DFT results

## α-cristobalite SiO2(101) with 4.9 single silanols per nm², band of the antisymmetric deformation of CH3 bonded to N (12 modes per cell) at the reacting site after the step Hf-O-H* + Hf(NMe2)4 → Hf-O-Hf(NMe2)3* + HNMe2 (earlier: HfCl4 binds at O-H and loses Cl as HCl, then H2O replaces the grafted group's Cl with OH, releasing HCl (three times)), 1.6 nm² cell
r2SCAN+rVV10 results
remark: not checked against measurements; the product may have lower forms
infrared intensity per cell for polarization perpendicular to the surface: 28 km/mol